At the DD-r2SCAN level, S on As's site next to a vacancy of In in CuAu-I ordered InGaAs2 (P-4m2) (an ordered alloy, in its lowest form at each charge) (remark: the spin is unsure; not checked against measurements) shows a (0/−) charge transition level above the VBM of 0.15 eV, a dε(0/-1)/dP, referenced to the VBM of -34 meV/GPa and a d[E_C − ε(0/-1)]/dP of 133 meV/GPa.
According to r2SCAN with HSE06 band edges, the point defect Bi(Si) in zircon-type HfSiO4 (remark: spin-orbit coupling matters here, and is left out; may be too deep; a charge may not be stable; the host's gap may be too narrow; this method missed its lab check) has a (−/2−) charge transition level above the VBM of 6.33 eV, a (−/2−) charge transition level below the CBM of 0.92 eV, a (2−/3−) charge transition level above the VBM of 6.34 eV and a (2−/3−) charge transition level below the CBM of 0.91 eV.
At the HISS level, the point defect Hg(In) in bixbyite In2O3 (In site with 6 O ligands, mean bond length 2.19 Å, net spin moment 1 μB when the charge is 0 and 0 μB when it is -1) (remark: this method missed its lab check) shows a (0/−) charge transition level above the VBM of 1.86 eV and a (0/−) charge transition level below the CBM of 1.69 eV.
At the HSE06 level, the point defect Os(Ti) in rutile (TiO2) (total spin moment of 2 μB in the 0 charge state and 1 μB in the -1 charge state) (remark: depends on the cell's size) shows a (0/−) charge transition level above the VBM of 2.76 eV and a (0/−) charge transition level below the CBM of 0.66 eV.
According to HISS, Cl on C's site next to vanadium (V, which isn't a vacancy) on Si's site in 4H-SiC (P63mc) (on the hexagonal site of C and the hexagonal site of Si, net spin 2 μB at charge 0 and 3 μB at charge -1, in a metastable form at charge 0) (remark: the spin is unsure; depends on the cell's size; this method missed its lab check) has a (0/−) charge transition level above the VBM of 3.19 eV and a (0/−) charge transition level below the CBM of 0.49 eV.
According to r2SCAN+rVV10 on r2SCAN geometries, an extra Mo atom in amorphous Ga2O3 (mean over cells' lowest sites) (remark: not checked against measurements; a learned potential made the glass; charge or spin leaves the guest in some cells) has a (5+/4+) charge transition level above the VBM of 1.08 eV and a (4+/3+) charge transition level above the VBM of 1.47 eV.
According to r2SCAN+rVV10 with HSE06 band edges + a hydrogenic model with r2SCAN's band mass, the point defect Ge(Bi) in BiSbTe3 (P2/m) (atomically ordered alloy) (remark: an unsure finite-size correction; spin-orbit coupling matters here, and is left out; this method missed its lab check) has a (0/−) charge transition level above the VBM of 0.00 eV and a (0/−) charge transition level below the CBM of 0.60 eV.
At the DD-RSH-CAM + a hydrogenic model with r2SCAN's band mass level, Er on Sr's site in cubic SrTiO3 (Pm-3m) (remark: this method missed its lab check; 4f levels left out) shows a (+/0) charge transition level above the VBM of 4.27 eV and a (+/0) charge transition level below the CBM of 0.00 eV.
According to DD-RSH-CAM, the point defect H(P) in ordered Ga0.25Al0.75P (P-43m) (atomically ordered alloy) has a (2+/0) charge transition level above the VBM of 1.11 eV and a (2+/0) charge transition level below the CBM of 1.34 eV.
At the DD-r2SCAN level, the Al(Si)–Al(Si) complex in alpha-quartz SiO2 (charge-state-specific ground-state geometry) (remark: not checked against measurements) shows a (+/0) charge transition level above the VBM of 1.82 eV, a dε(+1/0)/dP, referenced to the VBM of 47 meV/GPa and a d[E_C − ε(+1/0)]/dP of 82 meV/GPa.
According to HSE06, the point defect Cd(Al) in Al7BN8 (Cm) (ordered alloy, Wyckoff position 4b, coordinated by 4 N at an average distance of 1.90 Å) (remark: a charge may not be stable; the host's gap may be too narrow; not checked against measurements) has a (3+/2+) charge transition level above the VBM of 0.20 eV and a (3+/2+) charge transition level below the CBM of 4.84 eV.
According to r2SCAN+rVV10 with HSE06 band edges, the point defect Ru(i) in B1 PbSe (remark: a lower state may be missing; spin-orbit coupling matters here, and is left out; less sure for a partly filled d or f shell; this method missed its lab check) has a (+/0) charge transition level above the VBM of 0.58 eV and a (+/0) charge transition level below the CBM of 0.14 eV.
At the r2SCAN with HSE06 band edges level, the point defect Au(i) in ordered Ga0.125Al0.875N (Cm) (atomically ordered alloy) (remark: a lower state may be missing; not converged with the cell's size; spin-orbit coupling matters here, and is left out; less sure for a partly filled d or f shell; a charge may not be stable; the host's gap may be too narrow) shows a (+/0) charge transition level above the VBM of 4.34 eV, a (+/0) charge transition level below the CBM of 0.89 eV, a (0/−) charge transition level above the VBM of 4.34 eV and a (0/−) charge transition level below the CBM of 0.89 eV.
At the DD-RSH-CAM level, the point defect P(i) in rhombohedral BaTiO3 (remark: a lower state may be missing; an unsure finite-size correction; this method missed its lab check) shows a (5+/3+) charge transition level above the VBM of 2.50 eV and a (5+/3+) charge transition level below the CBM of 2.69 eV.
At the PBEsol on r2SCAN geometries level, a single interstitial Ni atom in a-AlN (average of the lowest-energy sites of the cells) (remark: not checked against measurements; a learned potential made the glass; charge or spin leaves the guest in some cells; inside a band) shows a (3+/2+) charge transition level above the VBM of -0.76 eV.
According to r2SCAN with HSE06 band edges, Re on Hf's site in HfZrO4 (P21) (an ordered alloy) (remark: spin-orbit coupling matters here, and is left out; less sure for a partly filled d or f shell; the host's gap may be too narrow) has a (0/−) charge transition level above the VBM of 4.17 eV, a (0/−) charge transition level below the CBM of 1.54 eV, a (−/3−) charge transition level above the VBM of 4.60 eV and a (−/3−) charge transition level below the CBM of 1.10 eV.
At the DD-r2SCAN level, the point defect H(i) in BN (F-43m) (total spin moment of 0 μB in the +1 charge state and 1 μB in the 0 charge state) shows a (+/0) charge transition level above the VBM of 4.30 eV and a (+/0) charge transition level below the CBM of 2.38 eV.
At the r2SCAN+rVV10 with HSE06 band edges level, interstitial Mo in Ge4SeS3 (P-1) (an ordered alloy) (remark: a lower state may be missing; less sure for a partly filled d or f shell; a charge may not be stable; an unsure finite-size correction) shows a (4+/3+) charge transition level above the VBM of 0.11 eV and a (4+/3+) charge transition level below the CBM of 1.50 eV.
According to HSE06 (relaxed in HSE06), O interstitial in amorphous Ga-Zn-O (Ga:Zn = 1:2) (at a site where it rests at charge 0 as a peroxide ion, with O bonded to Zn at 1.97 Å, Ga at 2.21 Å, Zn at 2.24 Å, and O bonded to Zn at 1.93 Å, Zn at 2.00 Å) (remark: a learned potential made the glass; not checked against measurements, and a related check on crystals missed; one site in one model; includes a lasting rearrangement of the glass) has a (0/2−) charge transition level above the VBM of 1.25 eV.
At the DD-r2SCAN level, Y on Ge's site in α-quartz GeO2 (P3121) (net spin 1 μB at charge +2 and 2 μB at charge +1) (remark: it has rearranged away from the named sites; the same atoms are lower as another defect; the spin is unsure; may be a broken-symmetry spin state) shows a (2+/+) charge transition level above the VBM of 1.84 eV and a (2+/+) charge transition level below the CBM of 5.98 eV.
At the r2SCAN level, the point defect Mo(Sn) in tetragonal rutile SnO2 (charge-state-specific ground-state geometry) (remark: one charge would lose its carrier to a band; not checked against measurements) shows a (+/0) charge transition level above the VBM of 2.01 eV, a dε(+1/0)/dP, referenced to the VBM of 16 meV/GPa and a d[E_C − ε(+1/0)]/dP of 37 meV/GPa.
At the HSE06 level, interstitial Ru in rutile MgF2 (P42/mnm) (remark: a lower state may be missing; less sure for a partly filled d or f shell; the carriers may be the host's own; a charge may not be stable; the host's gap may be too narrow; this method missed its lab check) shows a (4+/3+) charge transition level above the VBM of 0.77 eV and a (4+/3+) charge transition level below the CBM of 8.70 eV.
At the DD-r2SCAN level, the Sc(Al)–C(N) complex in 2H-AlN (charge-state-specific ground-state geometry) (remark: the pair may not be bound; not checked against measurements) shows a (0/−) charge transition level above the VBM of 2.76 eV, a dε(0/-1)/dP, referenced to the VBM of 5 meV/GPa and a d[E_C − ε(0/-1)]/dP of 39 meV/GPa.
According to HSE06, Ta_S point defect in suspended monolayer 2H-WS2 (remark: such values missed their lab check) has a (+/0) charge transition level above the VBM of 1.16 eV, a (+/0) charge transition level below the CBM of 1.20 eV, a position of the +1/0 defect transition level relative to E_vac of -4.96 eV, a (0/−) charge transition level above the VBM of 2.57 eV, a (0/−) charge transition level below the CBM of -0.21 eV and a position of the 0/-1 defect transition level relative to E_vac of -3.55 eV.
At the DD-RSH-CAM level, the point defect P(i) in ordered Ga0.5Al0.5Sb (P-4m2) (atomically ordered alloy) (remark: a lower state may be missing; spin-orbit coupling matters here, and is left out; a charge may not be stable; this method missed its lab check) shows a (+/0) charge transition level above the VBM of 0.45 eV, a (+/0) charge transition level below the CBM of 0.71 eV, a (0/−) charge transition level above the VBM of 0.48 eV and a (0/−) charge transition level below the CBM of 0.68 eV.
According to dielectric-dependent range-separated hybrid r2SCAN, the Fe adatom defect in free-standing monolayer MoSe2 (2H phase) (remark: the same atoms are lower as another defect; such values missed their lab check) has a (0/−) charge transition level above the VBM of 2.19 eV, a (0/−) charge transition level below the CBM of 0.25 eV and a position of the 0/-1 defect transition level relative to E_vac of -3.80 eV.
At the r2SCAN level, Zr on Cd's site in zinc-blende CdTe (F-43m) (net spin 0 μB at charge +2 and 1 μB at charge +1) (remark: this method missed its lab check) shows a (2+/+) charge transition level above the VBM of 0.72 eV and a (2+/+) charge transition level below the CBM of 0.45 eV.
At the DD-r2SCAN level, the Cu(i)–Ca(Hf) complex in monoclinic HfO2 (charge-state-specific ground-state geometry) (remark: not checked against measurements) shows a (+/0) charge transition level above the VBM of 1.40 eV, a dε(+1/0)/dP, referenced to the VBM of 3 meV/GPa and a d[E_C − ε(+1/0)]/dP of 5 meV/GPa.
According to PBEsol on r2SCAN geometries, an interstitial Sc in organosilicate glass (SiCOH), CH3/Si = 1/3 (average of the lowest-energy sites of the cells) (remark: not checked against measurements; the glass is a bond-switching model) has a (2+/+) charge transition level above the VBM of 1.43 eV and a (+/0) charge transition level above the VBM of 4.35 eV.
At the HSE06 level, the point defect Pt(i) in ordered InAs0.25P0.75 (P-43m) (atomically ordered alloy) (remark: a lower state may be missing; spin-orbit coupling matters here, and is left out; less sure for a partly filled d or f shell; this method missed its lab check) shows a (+/0) charge transition level above the VBM of 0.35 eV and a (+/0) charge transition level below the CBM of 0.80 eV.
At the HSE06 level, the point defect K(Dy) in cubic Dy2O3 (at the 8a Wyckoff position with 6 O nearest neighbours, average distance 2.28 Å) (remark: a charge may not be stable; the host's gap may be too narrow; 4f levels left out) shows a (0/−) charge transition level above the VBM of 0.85 eV, a (0/−) charge transition level below the CBM of 4.61 eV, a (−/2−) charge transition level above the VBM of 1.06 eV and a (−/2−) charge transition level below the CBM of 4.40 eV.
According to r2SCAN, the v(O)–Ca(Y) complex in cubic Y2O3 (Ia-3) (charge-state-specific ground-state geometry) (remark: not checked against measurements) has a (0/−) charge transition level above the VBM of 3.90 eV, a dε(0/-1)/dP, referenced to the VBM of 12 meV/GPa and a d[E_C − ε(0/-1)]/dP of 15 meV/GPa.